| Formula | System | Functional | Remark | Integrated IR absorption intensity per cell, polarised along the surface normal [km/mol] |
|---|---|---|---|---|
| hydroxylated monoclinic HfO₂(-111) with terminal and bridging OH densities of 2.3 and 2.3 nm⁻² respectively | band of the torsion of OH bonded to Hf (one mode per cell) at the reacting site before the step O-H* + O-MoO2Cl* → (O)2MoO2* + HCl (earlier: MoO2Cl2 binds at O-H and loses Cl as HCl), supercell cross-section 1.3 nm² | rev-vdW-DF2 | not checked against measurements; other bonds also changed, which the equation doesn't show | 57 |